DFT results

crystal & symmetry & case & functional & E$_{ads}$(H) from r2SCAN [eV] & CO adsorption energy (r2SCAN) [eV] & E$_{ads}$(H) − E$_{ads}$(CO) (r²SCAN) [eV] \\
\hline
Ag$_{3}$CuZn$_{2}$ (310) & C2/m & slab: large & DFT (r2SCAN) & -0.09 & -0.79 & 0.70 \\